bcc Mo(110) / W-terminated W5Si3-type W5Si3(110) junction, listed from the bottom up, matched at 18:4 surface cells, strained by up to 2.3%, each crystal's close-packed rows turned from the last one's by 7° by DFT-r2SCAN (remark: this method missed its lab check; an idealized interface) → Wad of the Mo/W5Si3 interface with Mo below 4.68 J/m^2
hcp Os(0001)–bcc W(110) contact, listed from the bottom up, matched at 15:14 surface cells, strained by up to 1%, each crystal's close-packed rows turned from the last one's by 11° by RPBE (remark: the same calculation in r2SCAN missed its lab check; an idealized interface) → W_adh, W on Os 4.84 J/m^2
hcp Ru(0001) / Nb-terminated A15 Nb3Al(001) junction, listed from the bottom up, matched at 17:4 surface cells, strained by up to 1.6%, each crystal's close-packed rows turned from the last one's by 7° by DFT-PBEsol (remark: the same calculation in r2SCAN missed its lab check; an idealized interface) → Wad of the Ru/Nb3Al interface with Ru below 5.56 J/m^2
the bcc Mo(110) / 1 atomic plane of bcc Ta(110) / bcc Mo(110) junction, listed from the bottom up, strained by up to 3.1%, close-packed rows parallel by DFT-PBEsol (remark: the same calculation in r2SCAN missed its lab check; an idealized interface) → interfacial adhesion energy between the Ta and the upper Mo 6.24 J/m^2
interface between fcc Rh(111) and MnP-type NiSi(010), listed from the bottom up, matched at 23:5 surface cells, strained by up to 0.4%, each crystal's close-packed rows turned from the last one's by 3° by RPBE (remark: the same calculation in r2SCAN missed its lab check; an idealized interface; a lower structure may exist) → Wad of the Rh/NiSi interface with Rh below 3.36 J/m^2
coincidence interface of Cu(001) with TiN(001), matched at 13:9 surface cells, rotated by 33.7°, TiN strained by 1.5% and 1.5% by RPBE (remark: the same calculation in r2SCAN missed its lab check; an idealized interface) → Wad 0.73 J/m^2, ideal work of separation, with no transfer of interfacial atoms between the faces 0.82 J/m^2
bcc Mo(110) / bcc W(110) junction, listed from the bottom up, strained by up to 0.3%, each crystal's close-packed rows turned from the last one's by 32° by DFT-r2SCAN (remark: this method missed its lab check; an idealized interface) → W_adh, W on Mo 5.32 J/m^2
Al-terminated θ-CuAl2(110) / 7 atomic planes of N-terminated rock-salt TiN(111) / Al-terminated θ-CuAl2(110) junction, listed from the bottom up, matched at 7:19:7 surface cells, strained by up to 1.8%, each crystal's close-packed rows turned from the last one's by 10° then 10° by DFT-r2SCAN (remark: this method missed its lab check; an idealized interface; a layer is distorted or partly rebuilt; a lower structure may exist) → work of adhesion between TiN and upper CuAl2 2.69 J/m^2